Computed values

SnGe3C2 (P3m1) by DFT-PBEsol -> D(E) averaged from about 0.2 eV below to about 0.2 eV above EF 0.155 states/eV per atom
trigonal Rb2LiCrH6 (P-3m1) by hybrid DFT (HSE06) -> largest single-site spin moment (m_max) 2.986 μ_B